One impact of a neutral 50 eV Kr atom on bare Si(100) p(2x2) slab with tilted dimers (θ$_i$ = 0° from the normal, aim point 0.1 Å off the topmost Si, impact parameter b = 0.10 Å (top Si) and 1.82 Å (Si, 1.4 Å deep), T$_{slab}$ = 0 K, depth = 0 at the topmost host atom, positive downward) was studied in r²SCAN molecular dynamics (remark: one trajectory, not a mean), where its r(projectile–nearest atom) at t = 36.1 fs equals 2.14 Å, its r(projectile–nearest atom) at t = 49.1 fs equals 2.65 Å, its r(projectile–nearest atom) at t = 118.4 fs equals 2.35 Å, its r(projectile–nearest atom) at t = 241.8 fs equals 2.88 Å, its r(projectile–nearest atom) at t = 367.8 fs equals 2.69 Å and its r(projectile–nearest atom) at t = 535.8 fs equals 2.87 Å.